Simulation summary

Q: What does PBE0-D3(BJ)//ωB97X-D3(BJ) give for the gas-phase ion-pair formation e⁻ + SiCl2(OSiMe3) → SiCl(OSiMe3)⁺ + Cl⁻ + e⁻ (remark: not checked against measurements)?
A: The thermochemical threshold Eth(0 K) is 7.97 eV.